{"compound": "Na₂MnSiSe₄", "space_group": "No. 81", "method": "mBEEF", "largest spin moment on one atom [μB]": 4.420}
{"compound": "Na₃NpO₄", "space_group": "No. 69", "method": "HSE06+SOC", "largest spin moment on one atom [μB]": 1.818, "largest orbital moment on one atom, in size [μB]": 2.675}
{"compound": "LuFeNO", "space_group": "No. 123", "system": "90° spin-spiral state", "method": "DFT-HSE06", "largest spin moment on one atom [μB]": 3.442}
{"compound": "LaFeSnN", "space_group": "No. 129", "system": "AFM stacking of FM (110) layers", "method": "DFT-HSE06", "largest spin moment on one atom [μB]": 2.933}
{"compound": "UPt", "space_group": "No. 63", "system": "under biaxial strain of +3.6% in the (001) plane", "method": "PBEsol+SOC", "remark": "doubtful: a label or description may not fit the structure that was computed", "largest spin moment on one atom [μB]": 0.667}
{"compound": "rutile VO2", "space_group": "P42/mnm", "system": "spins up-up-down-down", "method": "DFT (LDA)", "largest spin moment on one atom [μB]": 0.170, "energy relative to the parallel start [meV per V atom]": 19.18}
{"compound": "GdKS₂", "space_group": "No. 166", "method": "DFT-PBEsol", "largest spin moment on one atom [μB]": 6.776}
{"compound": "GdAgOSe", "space_group": "No. 129", "system": "under biaxial strain of +3% in the (001) plane", "method": "PBEsol+SOC", "largest spin moment on one atom [μB]": 6.727, "largest orbital moment on one atom, in size [μB]": 0.027}
{"compound": "CsK2Cr3Te6", "space_group": "C2/m", "system": "spins alternating (100) planes", "method": "DFT-HSE06", "largest spin moment on one atom [μB]": 3.336}
{"compound": "MnHfF₆", "space_group": "No. 148", "method": "TM", "largest spin moment on one atom [μB]": 4.597}
{"compound": "LiCrSe2", "space_group": "P-3m1", "method": "TASK", "largest spin moment on one atom [μB]": 3.121}
{"compound": "CsK₂MnSe₄", "space_group": "No. 121", "method": "DFT-r2SCAN", "largest spin moment on one atom [μB]": 2.342}